First-principles data

hybrid DFT (HSE06) run on Sc₂TiO₅ (Cmcm, orthorhombic) finished: calculated smallest valence-to-conduction band separation at the same k-point = 5.03 eV